{"compound": "θ-CuAl2 asymmetric 31° (-5 -3 4)/(-3 2 1) GB with interstitial O", "system": "stability rank 63 (of 88 sites, from the most stable down) by ML interatomic potential, 0.91 solute atoms per nm² of area", "method": "r²SCAN", "remark": "not checked against measurements", "segregation energy from its most stable site in bulk CuAl2 (negative if bound) [eV]": 1.30}